compound, symmetry, case, method, remark, result
Si-I, -, "B–vacancy complex (B_Si–V_Si), global-minimum configuration found for each charge state", hybrid DFT (HSE06), the spin is unsure, "relaxation volume of the defect with charge -1, electron chemical potential at the VBM -21.0 Å³; defect relaxation volume in charge state -1 at EF = E_CBM -18.1 Å³; change in formation energy per unit tensile biaxial strain in the (001) plane for charge state -1 with the Fermi level at the valence band maximum 161 meV/%; strain sensitivity of the defect formation energy under [110] uniaxial tensile stress, signed minimum over orientations (q = -1, Fermi level at VBM) 51 meV/%; strain coefficient of the formation energy (tension positive) for uniaxial loading along [110] with free lateral relaxation, most positive over orientations, charge -1, Fermi level at EV 100 meV/%"
3C-SiC, F-43m, "Co on Si's site, in its lowest form at each charge", DFT (r2SCAN), not checked against measurements, "relaxation volume of the defect with charge +1, electron chemical potential at the VBM -0.3 Å³; defect relaxation volume in charge state +1 at EF = E_CBM -0.8 Å³; change in formation energy per unit tensile biaxial strain in the (001) plane for charge state +1 with the Fermi level at the valence band maximum 6 meV/%; ∂E_form/∂ε for [110] uniaxial loading with free lateral relaxation, tensile strain positive, charge +1, Fermi energy at the VBM 3 meV/%"
m-HfO₂, -, "Te dopant on an O site, global-minimum configuration found for each charge state", hybrid DFT (HSE06), not checked against measurements, "relaxation volume in charge state 0 13.4 Å³; slope of the defect formation energy versus biaxial strain in the (001) plane (tensile positive) for charge state 0 -483 meV/%; formation energy change per unit tensile strain under [100] uniaxial stress, defect charge 0 -84 meV/%"
β-Si3N4, P63/m, "N on Si's site, in its lowest form at each charge", DD-r2SCAN, not checked against measurements, "relaxation volume of the defect with charge +1, electron chemical potential at the VBM -11.1 Å³; defect relaxation volume in charge state +1 at EF = E_CBM -8.8 Å³; change in formation energy per unit tensile biaxial strain in the (001) plane for charge state +1 with the Fermi level at the valence band maximum 281 meV/%; strain sensitivity of the defect formation energy under [100] uniaxial tensile stress, signed minimum over orientations (q = +1, Fermi level at VBM) 59 meV/%; strain coefficient of the formation energy (tension positive) for uniaxial loading along [100] with free lateral relaxation, most positive over orientations, charge +1, Fermi level at EV 99 meV/%"